When MnCoAl$_2$(102) surface [P4/mmm, No. 123] is calculated with DFT (r2SCAN), the workfunction is 4.74 eV.
We ran DFT (r2SCAN) on Hf$_3$Zr$_2$Si$_4$(102) surface [P2$_1$/c, No. 14] and found that its workfunction is 3.90 eV.
We ran DFT (r2SCAN) on Au$_8$Sn$_3$(010) surface [P$\bar{1}$, No. 2] and found that its workfunction is 4.70 eV.
When Ta$_4$GaB(110) surface [P4/mcc, No. 124] is calculated with DFT (r2SCAN), the workfunction is 4.03 eV.
We ran DFT (PBEsol) on Hf$_2$Ge(111) surface [I4/mcm, No. 140] and found that its workfunction is 3.93 eV.
We ran DFT (r2SCAN) on MgCoGa$_2$(001) surface [Cmcm, No. 63] (spin-restricted) and found that its workfunction is 4.29 eV.
When MnIr$_2$(311) surface [Cmmm, No. 65] is calculated with DFT (r2SCAN), the workfunction is 5.11 eV.
When the (11-20) surface of Fe5Sn [P-3m1] is calculated with DFT (r2SCAN), the workfunction is 4.60 eV.
We ran DFT (r2SCAN) on Ca$_6$Pd$_5$(001) surface [I4/mmm, No. 139] and found that its workfunction is 3.00 eV.
When SrPdGe$_3$(100) surface [I4mm, No. 107] is calculated with DFT (r2SCAN), the workfunction is 3.82 eV.
When Ta$_4$Ni$_3$(10$\bar{1}$2) surface [P6/mmm, No. 191] (spin-restricted) is calculated with DFT (PBEsol), the workfunction is 4.30 eV.
When NbReSi(210) surface [Pnma, No. 62] is calculated with DFT (r2SCAN), the workfunction is 4.56 eV.
We ran DFT (r2SCAN) on a (100)-oriented surface of purple plague (AuAl$_2$) and found that its workfunction is 4.53 eV.
We ran DFT (r2SCAN) on Hf$_2$ZnAl$_3$(02$\bar{2}$1) surface [R$\bar{3}$m, No. 166] and found that its workfunction is 4.14 eV.
When the (01-1) surface of Mn13Fe2 [P-1] is calculated with DFT (r2SCAN), the workfunction is 3.98 eV.
We ran DFT (r2SCAN) on Sr$_2$Ag$_2$Al(110) surface [Immm, No. 71] and found that its workfunction is 2.34 eV.